DFT results

We ran PET-OMAD-S (machine-learned potential) on tetragonal ZrTaAg in P4/nmm, #129 and found that its bulk modulus K is 128 GPa.

When tetragonal V2WRh in P4/mmm, #123 is calculated with HSE06, the bulk modulus K is 260 GPa.

When tetragonal Mn3Pt2 in P4/mmm, #123 is calculated with PBEsol (remark: not the ground state; doubtful), the bulk modulus K is 172 GPa.

We ran HSEsol+SOC on cubic Zr3TiO in Pm-3m, #221 and found that its bulk modulus K is 150 GPa.

When Pt6InAl in P4/mmm is calculated with SevenNet-0 (machine-learned potential), the bulk modulus K is 204 GPa.

We ran rVV10 on LaY2F3At6 in Cm and found that its bulk modulus K is 30 GPa.

We ran PBEsol on orthorhombic SiGe in Pnnm, #58 and found that its bulk modulus K is 81 GPa.

We ran PET-MAD-S 1.6 (machine-learned potential) on orthorhombic ScZr2N3 in Immm, #71 and found that its bulk modulus K is 219 GPa.

When orthorhombic LuAl2N3 in Imm2, #44 is calculated with HSEsol, the bulk modulus K is 180 GPa.

When orthorhombic NiZnSi in Imma, #74 is calculated with PET-OMat-S (machine-learned potential), the bulk modulus K is 119 GPa.

When tetragonal Ti4MoPd3 in P4/mmm, #123 is calculated with PBEsol, the bulk modulus K is 175 GPa.

When tetragonal NbTi2InB in P4/mmm, #123 is calculated with PET-OMat-S (machine-learned potential), the bulk modulus K is 136 GPa.

We ran PET-OMAD-S (machine-learned potential) on orthorhombic Sc2HfN in Immm, #71 and found that its bulk modulus K is 99 GPa.

When BaSrCd4Ag2Zn2 in Amm2 is calculated with MACE-MPA-0 (machine-learned potential), the bulk modulus K is 35 GPa.

When beta-Co2As2O7 in C2/m is calculated with SevenNet-0 (machine-learned potential) (remark: doubtful: the cell is unstable against strain in DFT), the bulk modulus K is 85 GPa.

We ran PBEsol on Ca6CuAu2Bi3 in Immm and found that its bulk modulus K is 46 GPa.

We ran HSE06 on monoclinic Ba2C2Te in C2/m, #12 and found that its bulk modulus K is 34 GPa.

We ran PBEsol on rhombohedral TaV2N3 in R32, #155 and found that its bulk modulus K is 355 GPa.

When monoclinic RbVOBr2Cl2 in C2, #5 is calculated with SOGGA, the bulk modulus K is 7 GPa.

When TaW7 in P4/mmm is calculated with HSE06, the bulk modulus K is 315 GPa.

We ran PBEsol on LaRu2Ga2B in P4/mmm and found that its bulk modulus K is 152 GPa.

When Rb2TeBr4I2 in I4/m is calculated with HISS, the bulk modulus K is 8 GPa.

We ran PBEsol on Li2BaSbP in I4mm and found that its bulk modulus K is 40 GPa.

When monoclinic Zr4Si7Ge in Cm, #8 is calculated with PET-MAD-S 1.6 (machine-learned potential), the bulk modulus K is 114 GPa.

When tetragonal Ir2GaAl in P4/mmm, #123 is calculated with PET-OMAD-S (machine-learned potential), the bulk modulus K is 225 GPa.

When tetragonal LaFeGa5 in P4/mmm, #123 is calculated with PET-OMat-S (machine-learned potential) (remark: not the ground state), the bulk modulus K is 73 GPa.

We ran PBEsol on tetragonal Ti2PdNi3Al2 in P-4m2, #115 and found that its bulk modulus K is 179 GPa.

When Cd4MgSe5 in R-3m is calculated with SevenNet-l3i5 (machine-learned potential), the bulk modulus K is 64 GPa.

When cubic Gd3ScN in Pm-3m, #221 is calculated with HSE06, the bulk modulus K is 69 GPa.

We ran PBEsol on SrB2C2 in P4/mbm and found that its bulk modulus K is 134 GPa.

We ran PET-MAD-S 1.6 (machine-learned potential) on orthorhombic TiWGe2Si2 in F222, #22 and found that its bulk modulus K is 152 GPa.

We ran PET-OMat-S (machine-learned potential) on Pb3CdS2Se2 in R3m and found that its bulk modulus K is 51 GPa.